{"compound": "K2O6IBr", "space_group": "Cm", "method": "PBEsol", "average electron effective mass [m₀]": 0.46}
{"compound": "monoclinic ordered Ge0.25Si0.75O2", "space_group": "C2", "system": "under biaxial strain of +1.6% in the (001) plane, other dimensions fixed", "method": "WC", "average electron effective mass [m₀]": 0.69}
{"compound": "monoclinic MgCd2ZnTe4", "space_group": "Pm", "system": "at 1.5 GPa", "method": "PBEsol", "average electron effective mass [m₀]": 0.10}
{"compound": "LaSnScTiO6", "space_group": "F-43m", "method": "r2SCAN", "average electron effective mass [m₀]": 0.95}